DFT results

We ran rev-vdW-DF2//r2SCAN+rVV10 on the removal of one surface atom as Rh(g) on initially unpassivated rhodium (100) surface with oxygen adsorbed to an areal density of 13.9 atoms/nm² (1.15 nm² slab cell) (remark: not checked against measurements; a rebuilt layer, which a real surface needn't reach; an upper bound; its electronic state is in doubt; r2SCAN+rVV10's magnetism here may be an artefact) and found that its energy required for removal at the least strongly held site found, any ligands being taken from the surface is 8.03 eV.

When the gas-phase dissociative ionization e⁻ + GeH2(PMe3) → GeH(PMe3)⁺ + H + 2 e⁻ is calculated with B2GP-PLYP-D3(BJ)//ωB97X-D3(BJ) (remark: not checked against measurements), the Eth (thermochemical, 0 K) is 8.95 eV.